Q: What does r²SCAN+rVV10 and r²SCAN give for Nd₃S₂Br₅ in No. 62?
A: The hole Frohlich coupling is 4.87, the hole polaron binding is 118 meV and the mean longitudinal polar phonon is 22 meV.

Q: What does DFT-r2SCAN give for Mg3SeS2 in Immm?
A: The hole Frohlich coupling is 2.65, the hole polaron binding is 124 meV and the mean longitudinal polar phonon is 45 meV.

Q: What does DFT-r2SCAN give for InZrF5 in P21/c?
A: The hole Frohlich coupling is 15.0 and the mean longitudinal polar phonon is 32 meV.

Q: What does DFT-r2SCAN give for Na2U2SiO8F2 in I41/amd?
A: The hole Frohlich coupling is 5.66 and the mean longitudinal polar phonon is 53 meV.

Q: What does DFT-r2SCAN give for BaHfF₆ in No. 67?
A: The hole Frohlich coupling is 9.93 and the mean longitudinal polar phonon is 44 meV.

Q: What does r²SCAN+U give for Ga2TiF8 in C2/m?
A: The hole Frohlich coupling is 4.96, the hole polaron binding is 302 meV and the mean longitudinal polar phonon is 57 meV.

Task: estimate the DFT-r2SCAN result for InNb₃(PO₄)₆ in No. 146.
Answer: hole Frohlich coupling 10.3 and mean longitudinal polar phonon 87 meV